DFT results

GeLaPt₂ (space group No. 62) / DFT (r2SCAN) / resistivity–mean free path product along the worst axis: 59.6 ×10⁻¹⁶ Ω m²
Ca2Pt2Ga (space group Immm) / DFT (r2SCAN) / mean net atomic charge of Ca from Bader analysis: 1.39 e / mean net atomic charge of Pt from Bader analysis: -1.45 e / mean net atomic charge of Ga from Bader analysis: 0.12 e
Br₈CrLi₃Na₃ (space group No. 12) / r2SCAN+U+rVV10 / hole effective mass at 13° from the a axis: 1.9 m₀ / hole effective mass along b: 5.1 m₀ / m_h* (13° from c*): 5.5 m₀
HNp₃S₆ (space group No. 36), 237Np Mössbauer spectroscopy / DFT (r2SCAN) / site-averaged isomer shift δ_IS (rel. to NpAl₂): 8 mm/s
Hf₃Rh₉Si₂Y₃ (space group No. 189) / DFT (r2SCAN) / real dielectric function ε_1(633 nm): -3.1 / optical dielectric constant (imaginary part, 633 nm): 17
B₃Cr₃Ni (space group No. 63) / DFT (r2SCAN) / max. atomic-sphere spin moment m_s: 1.41 μ_B
AsGaLaNi₂ (space group No. 129) / DFT (r2SCAN) / As 4p PDOS per atom integrated over occupied states: 3.8 / As 4p-band center vs. E_F (occupied states): -3.97 eV
C₇H₉Cl₂GaN (space group No. 12) / r2SCAN+rVV10 / m_e*: 11.00 m₀
AgAu₃Zn₂ (space group No. 65) / DFT (r2SCAN) / imaginary part of the interband dielectric function at 0.5 eV: 79 / imaginary part of the interband dielectric function at 0.75 eV: 66 / imaginary part of the interband dielectric function at 1 eV: 26 / imaginary part of the interband dielectric function at 1.25 eV: 13 / imaginary part of the interband dielectric function at 1.5 eV: 7.9 / imaginary part of the interband dielectric function at 2 eV: 6.4
Np₃O₁₂Rb₂Zr (space group No. 166) / r2SCAN+U / Np-projected spin moment magnitude from a calculation with spin-orbit coupling: 0.95 μ_B
InRhRu₂Sc₄ (space group No. 166) / DFT (r2SCAN) / lightness in the CIE L*a*b* color space: 72 / CIELAB red-green coordinate a*: 4 / colour coordinate b*: 6 / colour coordinate C* (CIELAB): 7
AgIr₃La₆ (space group No. 11) / DFT (r2SCAN) / 44 component of the elastic stiffness tensor in Voigt notation: 11.9 GPa / 55 component of the elastic stiffness tensor in Voigt notation: 13.3 GPa / 66 component of the elastic stiffness tensor in Voigt notation: 19.6 GPa / 15 component of the elastic stiffness tensor in Voigt notation: 0.4 GPa / 25 component of the elastic stiffness tensor in Voigt notation: 2.8 GPa / 35 component of the elastic stiffness tensor in Voigt notation: 10.9 GPa